Mo2RuNi [I4/mmm] by PET-OMat-S (machine-learned potential) → elastic constant C44 155.6 GPa, isotropic Poisson ratio (VRH) 0.305, vL (polycrystal) 6.232 km/s, polycrystalline transverse sound velocity 3.300 km/s, Debye characteristic temperature from elastic data 456.1 K
monoclinic Al2Ga3In3Sb8 [Cm, No. 8], neutral fluorine interstitial (F_i), 48-atom cell by PBEsol+D3(BJ) → theoretical E_gap (HOMO-LUMO) 0.000 eV
triclinic Ca3IrPdSr2 [P-1, No. 2] by SOGGA11 (remark: doubtful: it includes the strain energy of another functional's geometry) → ΔHf -0.2 eV per atom
ordered Zr0.5Ti0.5I2, ultrathin sheet by r2SCAN+D3(BJ)-ATM → conduction band minimum below the vacuum level 4.0 eV
monoclinic Ba3Ga4Si2 [C2/m, No. 12], (110)-oriented surface, 16.2 Å film by DFT (PBEsol) → surface energy σ 0.9 J/m^2
rhombohedral HoS2Tl [R-3m, No. 166], (11-20)-oriented surface, 4.0 Å film by DFT (PBEsol) (remark: not the ground state) → net spin moment 1.0 μB/atom
tetragonal AuCa2Mg [P4/mmm, No. 123], neutral magnesium-site vacancy (V_Mg), 32-atom cell, from the pure elements by DFT (PBEsol) → ΔEf 0.7 eV
AlVNb2O8 [Cm] by mBJ → theoretical band-gap energy 2.1 eV
rhombohedral AgF6K [R-3m, No. 166], cadmium on the silver site (Cd_Ag), 1 in 4 by DFT-LDA (remark: doubtful) → theoretical largest energy gap near the Fermi level 0.443 eV
PbAl2ZrO6 [P-3m1] by r2SCAN+rVV10 → theoretical band-gap energy 1.0 eV
Nb4VMn5 [P4/mmm] by r2SCAN+rVV10 → theoretical band-gap energy 0.0 eV
AuCu5Sn6 [R-3], As substituting for Sn, 1 in 12 by optB88-vdW → density of states N(E) averaged over approximately EF ± 0.4 eV 0.346 states/eV per atom